Simulation summary

Task: estimate the r²SCAN+rVV10 result for ordered Hg0.2Zn0.8Se (space group R3m).
Answer: volume 23.6 Å³/atom

Q: What does HSE give for La2TeS2 (space group P-3m1)?
A: The computed minimum direct band gap is 3.05 eV.

Task: estimate the r²SCAN result for Y2TeSe2 (space group Immm).
Answer: volume 32.2 Å³/atom

Q: What does Boltzmann equation in r²SCAN give for inverse spinel Zn2SnO4 (space group Imma)?
A: The fractional contribution of intermode tunnelling to κph at room temperature from the phonon Boltzmann equation in r2SCAN is 3.25 %, the κph anisotropy (most conductive over least conductive direction) at room temperature in r2SCAN is 1.31, the r2SCAN phonon thermal conductivity κph in the direction of poorest heat conduction at room temperature is 11.42 W/m·K, the mean fractional phonon linewidth ⟨Γ/ω⟩ at room temperature from r²SCAN is 2.2 % and the average κL at room temperature (BTE, r2SCAN) is 12.81 W/m·K.

Q: What does r²SCAN+rVV10 give for Li5ReN4 (space group Pmmn)?
A: The shear modulus G is 50 GPa and the Young modulus is 124 GPa.

Q: What does r²SCAN give for Cu2HgGeSe3S(11-1) (space group Cm)?
A: The surface energy σ is 0.40 J/m².

Q: What does r²SCAN+rVV10 give for Cu2CdSnTe2Se2 (space group Fmm2)?
A: The phonon mean-free-path at a normalised accumulated thermal conductivity of 0.5 at room temperature (Peierls–Boltzmann equation, r²SCAN) is 105.5 nm and the four-phonon scattering fraction for heat-carrying modes at room temperature from the Boltzmann transport equation with r2SCAN is 18.3 %.

Q: What does HSE give for Sc2SeS2 (space group Fddd)?
A: The computed minimum direct band gap is 1.60 eV.

Q: What does HSE give for Sr2MnS3 (space group Pnma)?
A: The computed band gap Eg is 2.99 eV.

Task: estimate the HSE result for Ca2Zr3O8 (space group C2/m).
Answer: computed minimum direct band gap 5.50 eV

Q: What does r²SCAN's bands fitted to HSE06's (with spin-orbit coupling) give for Zn3Al2Te6 (space group R3)?
A: The HSE06+SOC band gap of the bands used is 2.24 eV.

Task: estimate the r²SCAN+D4 result for Cd3(TeO3)2Cl2 (space group C2/m).
Answer: magnetic moment 0.00 μB/atom